{"compound": "La2OSe2", "space_group": "#14", "method": "HSE06", "calculated least direct gap [eV]": 3.02, "calculated band gap with spin-orbit coupling [eV]": 2.90, "density [g/cm³]": 6.10, "energy above competing phases [meV/atom]": -1}
{"compound": "Sc10C3Sb4", "space_group": "#139", "method": "r2SCAN", "bulk modulus [GPa]": 95}
{"compound": "rhombohedral perovskite BaCeO3", "method": "HSE06+D3", "calculated band gap [eV]": 4.23, "experimental value": "BaCeO3 (perovskite, Pnma): band gap = 3.2 eV"}
{"compound": "ScPtGe", "space_group": "Pnma", "system": "(101) surface", "method": "RPBE", "remark": "on (101), next to Pt and Sc", "barrier to splitting gaseous H2 in RPBE [eV]": 0.38, "transition-state energy for splitting H2 in RPBE [eV]": 0.38, "energy of H2's fragments side by side in RPBE [eV]": -0.61}
{"compound": "orthorhombic BaTiO3", "method": "HSE06", "calculated band gap [eV]": 3.75, "experimental value": "BaTiO3 (tetragonal, P4mm): band gap = 3.3 eV"}
{"compound": "AgCuZnSiTe4", "space_group": "#82", "system": "(101) surface", "method": "r2SCAN", "surface energy [J/m²]": 0.35}
{"compound": "GaAlAsP", "space_group": "#24", "system": "(102) surface", "method": "r2SCAN+rVV10", "surface energy [J/m²]": 1.01}
{"compound": "Ag4Zn3Al2", "space_group": "P-1", "system": "interstitial S", "method": "r2SCAN", "volume that one added S atom takes up [Å³]": 31.1, "change of the cell's net moment with one S atom added [μB]": 0.00}